Simulation summary

Crystal	System	Functional	Remark	Reaction energy for chemisorption from the gas, with reaction at the surface (negative = exothermic) [eV]
Me3In on the clean (110) face of GaP	coverage 0.80 per nm², reacted: split into InC2H6 (on P) and CH3 (on Ga), 1 In-C bond opened	ωB97M-V//r2SCAN+rVV10	the same calculation in r2SCAN+rVV10 missed its lab check; other products may be lower	-1.90
ClF3 on hydroxylated wz-ZnO(0001) with 5.6 nm⁻² bridging OH	coverage 0.92 per nm², reacted: split into F2Cl (on O and Zn) and F (on Zn), 1 Cl-F bond opened	r2SCAN+rVV10	not checked against measurements; the slab has an unscreened polarization field; other products may be lower	-3.99
AsH3 on clean Si0.5Ge0.5(100)-p(2×2) with buckled dimers	coverage 0.82 per nm², reacted: split into AsH2 (on Si) and H (on Si), 1 As-H bond opened	RPBE-D3//r2SCAN+rVV10	the same calculation in r2SCAN+rVV10 missed its lab check; one random arrangement of the alloy; other products may be lower	-1.58
acetylacetone (enol) adsorbed on bare α-Al2O3(1-102)	coverage 0.82 per nm², reacted: split into C5H7O2 (on Al) and H (on O), 1 O-H bond opened	HSE06-D3//r2SCAN+rVV10	other products may be lower	-2.99
SiH2(NEt2)2 adsorbed on bare bixbyite In2O3(111)	coverage 0.56 per nm², reacted: split into SiC8H21N2 (on O) and H (on O), 1 Si-H bond opened	r2SCAN+rVV10	not checked against measurements; electrons probably enter the slab's conduction band, so it's sensitive to the cell and method; other products may be lower	-2.67
Cl2 on clean In0.5Ga0.5As(110)	coverage 0.69 per nm², reacted: split into Cl (on In) and Cl (on As), 1 Cl-Cl bond opened	rev-vdW-DF2//r2SCAN+rVV10	the same calculation in r2SCAN+rVV10 missed its lab check; the alloy is an ordered stand-in; other products may be lower	-3.09
trimethyl(methylcyclopentadienyl)platinum(IV) on the clean Ti(0001) surface	coverage 0.84 per nm², reacted: split into PtC8H11 (on Ti), 2 × H (on Ti) and CH3 (on Ti), 5 Pt-C and 2 C-H bonds opened	r2SCAN+rVV10	this method missed its lab check; the slab's magnetism is unchecked; the slab's magnetism is probably much exaggerated; other products may be lower	-9.01
ClF3(ads) on clean Pt(111)	coverage 0.94 per nm², reacted: split into FCl (on Pt) and 2 × F (on Pt), 2 Cl-F bonds opened	rev-vdW-DF2	the same calculation in r2SCAN+rVV10 missed its lab check; other products may be lower	-3.00
CF2 adsorbed on GaAs(100)-(2×2), ending in As-S pairs	coverage 0.78 per nm², reacted: its C on 1 As and 1 S, inserted into a surface bond, and in the surface 1 As-S bond opened	HSE06-D3//r2SCAN+rVV10	not checked against measurements; other products may be lower	-2.02
O3(ads) on the clean (001) surface of tetragonal W2N isotypic with β-Mo2N	coverage 0.68 per nm², reacted: split into 3 × O (on W), 2 O-O bonds opened	r2SCAN+rVV10	this method missed its lab check; the surface is metastable, as it has a lower form; other products may be lower	-13.57
Sn(NMe2)4 adsorbed on bare θ-TaN(0001), ending in Ta	coverage 1.12 per nm², reacted: split into SnC6H16N3 (on Ta), C2H5N (on Ta) and 3 × H (on Ta), 1 Sn-N and 3 C-H bonds opened	r2SCAN+rVV10	this method missed its lab check; the surface is metastable, as it has a lower form; other products may be lower	-8.60
N,N-dimethylsilylamine adsorbed on clean Cu(110)	coverage 0.93 per nm², reacted: split into SiC2H8N (on Cu) and H (on Cu), 1 Si-H bond opened	r2SCAN+rVV10	this method missed its lab check; other products may be lower	-2.16
MoO2Cl2 on the SrO-terminated, hydroxylated tetragonal SrTiO3(001) surface (3.3 nm⁻² OH bridging two Sr atoms, 3.3 nm⁻² lattice OH)	coverage 0.83 per nm², reacted: split into MoO2Cl (on O and Sr) and Cl (on Sr), 1 Mo-Cl bond opened	rev-vdW-DF2//r2SCAN+rVV10	not checked against measurements; the real surface's reconstruction is left out; the surface is metastable, as it has a lower form; other products may be lower	-3.03
acetic acid adsorbed on fluorinated rutile GeO2(110), with 5.6 terminal F and 5.6 bridging F per nm²	coverage 0.93 per nm², reacted: split into C2H4OF (with F from the surface, unbound) and O (on Ge), 1 C-O bond opened	HSE06-D3//r2SCAN+rVV10	not checked against measurements; depends on the slab's thickness; other products may be lower	-0.84
TEGa adsorbed on the pristine Al(111) surface	coverage 0.91 per nm², reacted: split into GaC4H10 (on Al) and C2H5 (on Al), 1 Ga-C bond opened	rev-vdW-DF2	the same calculation in r2SCAN+rVV10 missed its lab check; other products may be lower	-1.07
SiHCl3 adsorbed on bare TiN(111), ending in Ti	coverage 1.08 per nm², reacted: split into SiH (on Ti) and 3 × Cl (on Ti), 3 Si-Cl bonds opened	vdW-DF2	the same calculation in r2SCAN+rVV10 missed its lab check; other products may be lower	-7.51